Crystal  System  Functional  Remark  Result
clean (100)-oriented TiN surface  surface Ti atom (bonded to 5 N, and to O of the adsorbate; 0.1 Å below the adsorbate-free surface's top heavy atom; one of 2 alike) beside the adsorbed product of the step Ru(dmbd)(CO)3 → Ru(dmbd)(CO)2* + CO* (dmbd = 2,3-dimethylbutadiene), adsorbed at an areal density of 0.86/nm²  r²SCAN on r²SCAN+rVV10 geometries  the product may have lower forms  Bader atomic charge q(Ti) in the electronic ground state 1.89 e; QTAIM charge of Ti in the presence of the core hole, including the hole's charge 1.51 e; initial-state ΔBE(Ti 2p3/2) range across like atoms (max − min) 0.13 eV
amorphous 10:1:1 indium-gallium-zinc oxide  O atom (bonded to 3 In; 3.68 Å from the defect) at an O vacancy (charge 0; the missing O was bonded to 3 In; nearest metals In at 2.0 Å, In at 2.1 Å, In at 2.3 Å, In at 2.9 Å and Zn at 3.2 Å)  HSE06 on r²SCAN geometries  such values missed their lab check; a learned potential made the glass; it may ionize in a larger cell  C_Q (e²qQ/h) of ¹⁷O 4.06 MHz